First-principles data

1. Al5Nb3 (Pmmm), -0.75% biaxial strain in the (001) plane: DFT (PBEsol) (remark: doubtful) energy relative to the unstrained cell 1.354 meV/atom
2. BaSrZr2O6 (P4/mmm), -1.6% biaxial strain in the (110) plane: rigid-ion Morse (force field) energy relative to the unstrained cell 8.302 meV/atom, mean in-plane stress, positive in tension -5.866 GPa